Crystal  Space group  Case  Functional  Result
Mn4OF6  P42/nmc  -  DFT-r2SCAN  largest atomic moment 4.13 μB; magnetisation 0.00 T; lead of parallel spins over the best other order -43 meV per magnetic atom
Ag2BeSiO4  I-4  -  DFT-r2SCAN  density 5.92 g/cm³; energy above competing phases 9 meV/atom; cohesive energy 5.13 eV/atom
Ac2CuTcO6  P21/c  transition: Néel  r2SCAN linear response, Monte Carlo  Néel temperature by linear response 294 K
LaZnNS  P63mc  -  r2SCAN+rVV10  density 5.41 g/cm³; energy above competing phases -18 meV/atom; cohesive energy 4.87 eV/atom
Li4ZrTiO6  C2  -  G0W0 with the Bethe-Salpeter equation (from r2SCAN)  theoretical optical gap by G0W0 and the Bethe-Salpeter equation 4.59 eV; energy of the lowest direct exciton by G0W0 and the Bethe-Salpeter equation 4.59 eV; theoretical binding energy of the exciton that the optical gap counts 0.64 eV
LiNb2O4  Pnnm  -  DFT-PBE  formation energy -2.39 eV per atom
Sr2CrZn2As2O2  I4/mmm  -  DFT-r2SCAN  volume 17.6 Å³ per atom
GdZnAl  P63/mmc  -  DFT-r2SCAN  theoretical band gap 0.00 eV